Calculations on Pd2Se3 (Pmmn) with r2SCAN + SOC yield a valence-band spin splitting Δv of 0.00 meV, a linear spin-splitting coefficient for holes of 0.00 eV Å, a magnitude of the conduction-band spin splitting of 0.00 meV and a CB spin-splitting coefficient α of 0.00 eV Å.
With r2SCAN + SOC, we obtain for Ac3O4At (P4/mmm) a valence-band spin splitting Δv of 0.00 meV, a linear spin-splitting coefficient for holes of 0.00 eV Å, a magnitude of the conduction-band spin splitting of 0.00 meV and a CB spin-splitting coefficient α of 0.00 eV Å.
With r2SCAN + SOC, we obtain for Rb3BAsP (Cc) a valence-band spin splitting Δv of 0.00 meV and a magnitude of the conduction-band spin splitting of 0.00 meV.
With r2SCAN + SOC, we obtain for C12H14O4S3 (P-1) a valence-band spin splitting Δv of 0.00 meV, a linear spin-splitting coefficient for holes of 0.00 eV Å, a magnitude of the conduction-band spin splitting of 0.00 meV and a CB spin-splitting coefficient α of 0.00 eV Å.
Calculations on palladium(IV) oxide (PdO2) (R-3m) with r2SCAN + SOC yield a valence-band spin splitting Δv of 0.00 meV, a linear spin-splitting coefficient for holes of 0.00 eV Å, a magnitude of the conduction-band spin splitting of 0.00 meV and a CB spin-splitting coefficient α of 0.00 eV Å.
Calculations on RbGe3NbO9 (P-6c2) with r2SCAN + SOC yield a valence-band spin splitting Δv of 0.00 meV and a magnitude of the conduction-band spin splitting of 0.00 meV.
With r2SCAN + SOC, we obtain for Ba3Te2S (P-3m1) a valence-band spin splitting Δv of 0.00 meV, a linear spin-splitting coefficient for holes of 0.00 eV Å, a magnitude of the conduction-band spin splitting of 0.00 meV and a CB spin-splitting coefficient α of 0.00 eV Å.
With r2SCAN + SOC, we obtain for Cs5Rb3Br8 (R-3m) a valence-band spin splitting Δv of 0.00 meV, a linear spin-splitting coefficient for holes of 0.00 eV Å, a magnitude of the conduction-band spin splitting of 0.00 meV and a CB spin-splitting coefficient α of 0.00 eV Å.
Calculations on SrPtSeO6 (P312) with r2SCAN + SOC yield a valence-band spin splitting Δv of 290 meV and a magnitude of the conduction-band spin splitting of 230 meV.
With r2SCAN + SOC, we obtain for ZnIn2Te2S2 (C2) a valence-band spin splitting Δv of 9 meV, a linear spin-splitting coefficient for holes of 0.19 eV Å, a magnitude of the conduction-band spin splitting of 6 meV and a CB spin-splitting coefficient α of 0.31 eV Å.
Calculations on NaTlMgCl6 (P-31c) with r2SCAN + SOC yield a valence-band spin splitting Δv of 0.00 meV, a linear spin-splitting coefficient for holes of 0.00 eV Å, a magnitude of the conduction-band spin splitting of 0.00 meV and a CB spin-splitting coefficient α of 0.00 eV Å.
With r2SCAN + SOC, we obtain for CaMg2CrN4 (Pmn2_1) a valence-band spin splitting Δv of 0.00 meV, a linear spin-splitting coefficient for holes of 0.08 eV Å and a magnitude of the conduction-band spin splitting of 9 meV.
With r2SCAN + SOC, we obtain for AcAgSeS (R-3m) a valence-band spin splitting Δv of 0.00 meV, a linear spin-splitting coefficient for holes of 0.00 eV Å, a magnitude of the conduction-band spin splitting of 0.00 meV and a CB spin-splitting coefficient α of 0.00 eV Å.
Calculations on Bi2B8O15 (P21) with r2SCAN + SOC yield a valence-band spin splitting Δv of 0.00 meV and a magnitude of the conduction-band spin splitting of 12 meV.
With r2SCAN + SOC, we obtain for InGeSe (R-3m) a valence-band spin splitting Δv of 0.00 meV, a linear spin-splitting coefficient for holes of 0.00 eV Å, a magnitude of the conduction-band spin splitting of 0.00 meV and a CB spin-splitting coefficient α of 0.00 eV Å.
Calculations on LaAg5S4 (C2/m) with r2SCAN + SOC yield a valence-band spin splitting Δv of 0.00 meV, a linear spin-splitting coefficient for holes of 0.00 eV Å, a magnitude of the conduction-band spin splitting of 0.00 meV and a CB spin-splitting coefficient α of 0.00 eV Å.
With r2SCAN + SOC, we obtain for Cs2RbScF6 (I4/m) a valence-band spin splitting Δv of 0.00 meV, a linear spin-splitting coefficient for holes of 0.00 eV Å, a magnitude of the conduction-band spin splitting of 0.00 meV and a CB spin-splitting coefficient α of 0.00 eV Å.
With r2SCAN + SOC, we obtain for La3PdGa5O14 (P321) a valence-band spin splitting Δv of 0.00 meV and a magnitude of the conduction-band spin splitting of 23 meV.
Calculations on AgIn2SbTe2 (Cmc2_1) with r2SCAN + SOC yield a valence-band spin splitting Δv of 150 meV, a magnitude of the conduction-band spin splitting of 60 meV and a CB spin-splitting coefficient α of 1.5 eV Å.
Calculations on RhTe2Br (C2/m) with r2SCAN + SOC yield a valence-band spin splitting Δv of 0.00 meV, a linear spin-splitting coefficient for holes of 0.00 eV Å, a magnitude of the conduction-band spin splitting of 0.00 meV and a CB spin-splitting coefficient α of 0.00 eV Å.
With r2SCAN + SOC, we obtain for Rb2PdCl3F (Amm2) a valence-band spin splitting Δv of 8 meV and a magnitude of the conduction-band spin splitting of 0.00 meV.
Calculations on Ac2SiBr2 (P-3m1) with r2SCAN + SOC yield a valence-band spin splitting Δv of 0.00 meV, a linear spin-splitting coefficient for holes of 0.00 eV Å, a magnitude of the conduction-band spin splitting of 0.00 meV and a CB spin-splitting coefficient α of 0.00 eV Å.
Calculations on Ag2InSbS4 (Pmn2_1) with r2SCAN + SOC yield a valence-band spin splitting Δv of 0.00 meV, a linear spin-splitting coefficient for holes of 0.06 eV Å and a magnitude of the conduction-band spin splitting of 0.00 meV.
With r2SCAN + SOC, we obtain for K4SiS4 (P42/nmc) a valence-band spin splitting Δv of 0.00 meV, a linear spin-splitting coefficient for holes of 0.00 eV Å, a magnitude of the conduction-band spin splitting of 0.00 meV and a CB spin-splitting coefficient α of 0.00 eV Å.